* CdHgZn₂S₄ in P3m1, no. 156: GGA-PBE (remark: doubtful) ε(0) 12
* ScGe₂InTe₅ in P3m1, no. 156: GGA-PBE (remark: doubtful: it includes the strain energy of another functional's geometry) formation energy from the elements -0.4 eV atom⁻¹
* In5GaSbBi5 in Pmm2, +1% uniaxial strain along [010]: PBE+D3(BJ) calculated energy gap 0.0 eV
* ScBN₂ in P3m1, no. 156: rev-vdW-DF2 volume 9 A^3/atom
* PtSSe in P3m1, no. 156, P3m1-ordered, unlike-pair fraction 20%: rev-vdW-DF2 (remark: doubtful: it relaxed to a cell whose proportions differ from the given one's by over 8%) density of states within about 0.4 eV of the Fermi energy 0.156 states/eV per atom, energy measured from that of the P3m1 ordering with an unlike-pair fraction of 60% 1.142 meV per atom
* rock-salt germanium(II) telluride: GW (G0W0@PBE) (remark: doubtful: the step to a band edge, which was taken from another method's bands, may not hold here) calculated energy gap 0.4 eV [experiment: GeTe (amorphous): optical gap = 0.52 eV (298 K, photon energy where absorption coefficient is 100 cm-1)]
* TiCrC2 in P4/mmm: MACE-MPA-0 (machine-learned potential) (remark: not the ground state) volume 9 A^3/atom
* C (carbon) in Fd3̄m, no. 227: LDA shear modulus (VRH average) 550.6 GPa, Young's modulus (Voigt–Reuss–Hill average) 1183 GPa, energy relative to the R3̄m phase -23.13 meV per atom, νH 0.074, Vickers hardness HV from an empirical formula 83.15 GPa [experiment: shear modulus = 540 GPa (diamond), Young's modulus = 1200 GPa (diamond, natural diamond), Poisson's ratio = 0.07 (diamond, indenter), Knoop hardness = 7000 kgf/mm² (diamond, natural)]